{"formula": "tetragonal Cu3Ga4GeLa2", "sg": "P-4m2", "case": "neutral Cu vacancy defect (v_Cu) (4-fold site), 40-atom cell", "xc": "rMS-RPBEl", "DOS near E_F (about ±0.4 eV) [states/eV per atom]": 0.406}
{"formula": "monoclinic CaO4Y", "sg": "Cm", "case": "substitutional P on the O site (P_O) (site 2 of 4), 25% P", "xc": "r2SCAN+SOC", "DOS near E_F (about ±0.4 eV) [states/eV per atom]": 0.255}
{"formula": "tetragonal In5Ti2", "sg": "P4/mbm", "case": "substitutional Nb on the In site (Nb_In) (site 2 of 2), 10% Nb", "xc": "optB86b-vdW", "DOS near E_F (about ±0.4 eV) [states/eV per atom]": 0.782}
{"formula": "α-P2W", "case": "substitutional Ag on the W site (Ag_W), 16.7% Ag", "xc": "HSEsol+SOC", "DOS near E_F (about ±0.4 eV) [states/eV per atom]": 0.216}
{"formula": "tetragonal AgMg2Sc3", "sg": "P4/mmm", "xc": "rSCAN", "DOS near E_F (about ±0.4 eV) [states/eV per atom]": 0.942}
{"formula": "tetragonal AlBa3O5", "sg": "I4/mcm", "xc": "DFT (r2SCAN)", "DOS near E_F (about ±0.4 eV) [states/eV per atom]": 0.801}
{"formula": "D03 AlCu3", "xc": "PBEsol+SOC", "DOS near E_F (about ±0.4 eV) [states/eV per atom]": 0.273}
{"formula": "Al5As4Sb", "sg": "C2/m", "xc": "r2SCAN-L", "DOS near E_F (about ±0.4 eV) [states/eV per atom]": 0.325}
{"formula": "rhombohedral Al8Ni6Zn", "sg": "R-3", "case": "substitutional Cd on the Al site (Cd_Al) (11-fold site), 1 in 16", "xc": "rMS-RPBEl", "DOS near E_F (about ±0.4 eV) [states/eV per atom]": 0.351}
{"formula": "rhombohedral InNTi2", "sg": "R3m", "xc": "DFT (LDA)", "DOS near E_F (about ±0.4 eV) [states/eV per atom]": 0.536}
{"formula": "orthorhombic Al9Ru2Y3", "sg": "Immm", "case": "neutral Ru vacancy defect (v_Ru), 28-atom cell", "xc": "vdW-DF-cx", "DOS near E_F (about ±0.4 eV) [states/eV per atom]": 0.431}
{"formula": "tetragonal Co2GeLa2Si", "sg": "P4mm", "xc": "DFT (LDA)", "DOS near E_F (about ±0.4 eV) [states/eV per atom]": 0.824, "spin polarisation in the vicinity of the Fermi level [%]": 3.36, "maximum local spin moment [μ_B]": 0.447}
{"formula": "damiaoite (In2Pt)", "case": "substitutional As on the Pt site (As_Pt), 1 in 8", "xc": "r2SCAN+SOC", "DOS near E_F (about ±0.4 eV) [states/eV per atom]": 0.308}
{"formula": "trigonal NOTi6", "sg": "P-31c", "xc": "DFT (r2SCAN)", "DOS near E_F (about ±0.4 eV) [states/eV per atom]": 0.603}
{"formula": "orthorhombic Ge2LaLi", "sg": "Pnma", "case": "neutral Ge vacancy defect (v_Ge) (4-fold site), 32-atom cell", "xc": "DFT (r2SCAN)", "DOS near E_F (about ±0.4 eV) [states/eV per atom]": 0.284}
{"formula": "hexagonal AsMoNi", "sg": "P-62m", "case": "substitutional Pb on the As site (Pb_As) (3-fold site), 1 in 9", "xc": "DFT (LDA)", "DOS near E_F (about ±0.4 eV) [states/eV per atom]": 0.752}
{"formula": "hexagonal La5Pb3S", "sg": "P63/mcm", "case": "substitutional Bi on the Pb site (Bi_Pb), 1 in 12", "xc": "DFT (r2SCAN)", "DOS near E_F (about ±0.4 eV) [states/eV per atom]": 0.652}
{"formula": "Nb5TiC6", "sg": "C2/m", "case": "neutral C vacancy (site 2 of 2), 36-atom cell", "xc": "HISS", "DOS near E_F (about ±0.4 eV) [states/eV per atom]": 0.258}
{"formula": "TaW3MoN5", "sg": "P3m1", "case": "P substituting for N (site 1 of 5), 1 in 20", "xc": "GAM", "DOS near E_F (about ±0.4 eV) [states/eV per atom]": 0.456}
{"formula": "tetragonal HfTe", "sg": "P4/nmm", "case": "substitutional Bi on the Hf site (Bi_Hf), 1 in 16", "xc": "rVV10", "DOS near E_F (about ±0.4 eV) [states/eV per atom]": 0.594}
{"formula": "cubic Ba2LiO6Ru", "sg": "Fm-3m", "case": "substitutional Ag on the Li site (Ag_Li), 1 in 4", "xc": "DFT-PBEsol", "DOS near E_F (about ±0.4 eV) [states/eV per atom]": 0.567, "spin polarisation in the vicinity of the Fermi level [%]": 13.74, "total spin magnetic moment of the cell [μ_B]": 1.871, "maximum local spin moment [μ_B]": 0.405}
{"formula": "rhombohedral Al7Ba3Mg2", "sg": "R-3m", "case": "substitutional Si on the Al site (Si_Al) (6-fold site), 1 in 28", "xc": "DFT-PBEsol", "DOS near E_F (about ±0.4 eV) [states/eV per atom]": 0.455}
{"formula": "monoclinic La2NSnY", "sg": "P2/m", "case": "substitutional Sc on the Y site (Sc_Y), 1 in 6", "xc": "DFT-PBEsol", "DOS near E_F (about ±0.4 eV) [states/eV per atom]": 0.719}
{"formula": "Y3PtAl3Si2", "sg": "P-62m", "case": "neutral Y interstitial, 27-atom cell", "xc": "optB88-vdW", "DOS near E_F (about ±0.4 eV) [states/eV per atom]": 0.416}